{"formula": "TiNbZn₄", "sg": "No. 216", "case": "ε_biax = -4.5% in the (001) plane", "xc": "TPSS", "near-Fermi-level density of states (DOS, window half-width ≈ 0.2 eV) [states/eV per atom]": 0.970}
{"formula": "MnRh₂In₄", "sg": "No. 123", "xc": "DFT (r2SCAN)", "magnetization M [μB per atom]": 0.0}
{"formula": "ordered Sb₂Se₀.₅Te₂.₅", "sg": "No. 44", "xc": "r2SCAN-L", "cell volume per atom [Å³/atom]": 32}
{"formula": "Cd₃HgSeTe₃", "sg": "No. 156", "xc": "PET-OMat-S (machine-learned potential)", "incompressibility [GPa]": 36}
{"formula": "TiTe₅", "sg": "No. 65", "xc": "PBEsol+SOC", "magnetization M [μB per atom]": 0.1}
{"formula": "InAl₂P₂As", "sg": "No. 156", "xc": "GFN1-xTB (tight binding)", "C44 [GPa]": 17.46, "Poisson's ratio (Voigt–Reuss–Hill average)": 0.337, "Vickers hardness H_V from an empirical formula [GPa]": 3.617, "v_L (polycrystal) [km s⁻¹]": 5.144, "speed of sound (shear waves, polycrystal) [km s⁻¹]": 2.552, "elastic Debye temperature θ_D [K]": 299.8}
{"formula": "CdSc₂HfO₆", "sg": "No. 187", "xc": "HSEsol", "calculated band gap E_g [eV]": 0.0}
{"formula": "CdHg₃Zn₃Te₇", "sg": "No. 160", "xc": "DFT (r2SCAN)", "E_onset (α = 10 μm⁻¹) [eV]": 1.902, "R at 589 nm [%]": 34.12, "n(589 nm)": 3.639, "extinction coefficient at 589 nm": 0.758, "n(193 nm)": 1.646, "extinction coefficient at 193 nm": 2.240}
{"formula": "Nb₃Pt₄", "sg": "No. 139", "xc": "DFT (r2SCAN)", "ΔH_f [eV atom⁻¹]": -0.7}
{"formula": "K₃Ag₃SbAs", "sg": "No. 160", "case": "1.5 GPa", "xc": "hybrid DFT (HSE06)", "dilatation ΔV/V [%]": -5.799}
{"formula": "AgCo₇", "sg": "No. 187", "xc": "HISS", "magnetization M [μB per atom]": 1.8}
{"formula": "Be₄Mg₂SeTe₅", "sg": "No. 8", "xc": "PET-OMAD-S (machine-learned potential)", "minimum optical phonon frequency ω_min at the Γ point (imaginary modes negative) [cm⁻¹]": 39.60}
{"formula": "Pb₃ZnTaNbO₉", "sg": "No. 156", "xc": "MACE-MPA-0 (machine-learned potential)", "cell volume per atom [Å³/atom]": 14}
{"formula": "ordered AlP₀.₆₂₅As₀.₃₇₅", "sg": "No. 38", "xc": "hybrid DFT (HSE06)", "electron band mass [m_e]": 0.31}
{"formula": "MgCd₃SSe₃", "sg": "No. 156", "xc": "DFT (PBEsol)", "crystal density [g/cm³]": 4.868, "⟨d_NN⟩ [Å]": 2.573, "a [Å]": 4.242, "c-axis lattice parameter [Å]": 13.80, "average of the 4 shortest interatomic distances from the Cd site [Å]": 2.602}
{"formula": "Hf₃Zr₃PtSb₂", "sg": "No. 189", "xc": "PET-OMat-S (machine-learned potential)", "remark": "without LO-TO splitting", "top zone-centre optical mode [cm⁻¹]": 191}